Calculated properties

When the (001) surface plane of Mg<sub>2</sub>ZnO<sub>3</sub> [P4/nmm, #129] (12.7 Å film) is calculated with HSE12s, the electron affinity is 2.5 eV. When CoCu<sub>2</sub>Al<sub>2</sub> [I4mm, #107] is calculated with HISS, the calculated band gap is 0.0 eV. We ran BEEF-vdW on the (110) surface plane of RhCo [P4mm, #99] (7.4 Å film) (remark: doubtful: it includes the strain energy of another functional's geometry) and found that its surface energy is 2.2 J/m2. We ran PET-OMat-S (machine-learned potential) on the (11-20) surface plane of CaYRh<sub>4</sub>Sn<sub>2</sub> [P-6m2, #187] (8.9 Å film) and found that its surface energy is 1.1 J/m2. We ran PBEsol on Cd6SSe4Te [C2] and found that its mean electron mass is 0.05 m_e. We ran HSE06 on an O<sub>i</sub><sup>0</sup> center in SrMgS<sub>2</sub>O<sub>8</sub> [R-3, #148] (48-atom cell, from the pure elements) and found that its defect formation energy is 2.9 eV. We ran MACE-MPA-0 (machine-learned potential) on the (101) surface plane of Co<sub>2</sub>Cu<sub>5</sub> [I4/mmm, #139] (10.0 Å film) and found that its surface energy is 1.8 J/m2. When Nb<sub>6</sub>AlSi<sub>2</sub>C<sub>3</sub> [Cmcm, #63] is calculated with r2SCAN+rVV10 (remark: doubtful: it includes the strain energy of another functional's geometry), the energy of mixing from Nb2AlC and Nb2SiC in the P63/mmc structure is 20.22 meV/atom. We ran EAM (force field) on the (11-20) surface plane of Ti<sub>2</sub>PtNiAl<sub>2</sub> [P-6m2, #187] (4.3 Å film) and found that its surface energy is 1.2 J/m2. We ran MACE-MPA-0 (machine-learned potential) on a Cd<sub>Mg</sub> center in MgLa<sub>2</sub>Pd<sub>3</sub>As<sub>4</sub> [P-4m2, #115] (1 in 4) and found that its substitution energy is 0.9 eV. We ran PET-OMAD-S (machine-learned potential) on a neutral Ti vacancy in Zr5TiZn4 [P4/mmm] (40-atom cell, from the pure elements) (remark: doubtful: it relaxed to a cell whose proportions differ from the given one's by over 8%) and found that its defect formation energy is 2.0 eV. We ran HISS on an ultrathin sheet of In<sub>8</sub>Te<sub>2</sub>Se<sub>3</sub>S<sub>3</sub> [Cm, #8] (1 layer) (remark: doubtful) and found that its electron affinity is 3.9 eV. When the (101) surface plane of Zr<sub>4</sub>Ag [I4/mmm, #139] (9.4 Å film) is calculated with MS-PBEl (remark: doubtful: it includes the strain energy of another functional's geometry), the surface energy is 1.8 J/m2. We ran PBEsol on the (100) surface plane of ZrIrP [Pnma, #62] (16.2 Å film) and found that its surface energy is 2.7 J/m2. We ran PBEsol+DMFT on Sc2MnTeO8 [Cmmm] and found that its largest lasting moment of a d shell in the paramagnet is 2.996 μB and its largest instantaneous moment of a d shell is 3.189 μB. We ran r2SCAN+SOC on a Pd<sub>Ag</sub> center in Zr<sub>2</sub>AgIn [P4/mmm, #123] (1 in 8) (remark: doubtful: it includes the strain energy of another functional's geometry) and found that its substitution energy is -1.1 eV. We ran r2SCAN+D3(BJ) on the (101) surface of ScHf4Rh5 [P4/mmm] (12.6 Å film) and found that its work function is 3.7 eV. We ran SevenNet-l3i5 (machine-learned potential) on Cu substituting for Ca in CaInAlF6 [P312] (1 in 6) and found that its substitution energy is 6.7 eV. We ran HSE06 on Sr<sub>2</sub>Zn<sub>2</sub>HgAl [P-6m2, #187] and found that its calculated band gap is 0.0 eV. When LaAgO [P4/nmm] is calculated with HSE06, the calculated band gap is 0.0 eV. When Ir<sub>4</sub>As<sub>4</sub>TeSe<sub>3</sub> [R3, #146] is calculated with HSE06, the onset of strong absorption (10 per μm) is 2.698 eV, the reflectance at 589 nm is 36.68 %, the refractive index at 589 nm is 4.072, the extinction coefficient at 589 nm is 0.000, the refractive index at 193 nm is 2.201 and the extinction coefficient at 193 nm is 2.653. We ran HSE06 on a Si<sub>Sn</sub> center in CaSnF<sub>6</sub> [Fm-3m, #225] (1 in 4) and found that its calculated widest gap near the Fermi level is 7.495 eV and its calculated gap between filled and empty levels is 7.495 eV. We ran LDA on a Br<sub>Te</sub> center (site 3 of 6) in CdZn<sub>3</sub>STe<sub>3</sub> [Pm, #6] (1 in 12) and found that its calculated widest gap near the Fermi level is 0.547 eV and its calculated gap between filled and empty levels is 0.000 eV. We ran r2SCAN+SOC on the (001) surface plane of CuSn<sub>2</sub> [Pnma, #62] (17.6 Å film) and found that its work function is 4.5 eV.